- ordered Ga$_{0.25}$Al$_{0.75}$P (P-43m, No. 215), Mn interstitial, ordered phase of the alloy: HSE (remark: a lower state may be missing; this method missed its lab check on levels) emission FWHM at 300 K for hole capture in charge state +1 0.23 eV
- Al7BN8 (Cm), Pb on Al's site, an ordered alloy, on the 4b site with 4 N neighbours at a mean 1.90 Å: HSE (remark: this method missed its lab check on levels) emission FWHM at 300 K for hole capture in charge state 0 0.64 eV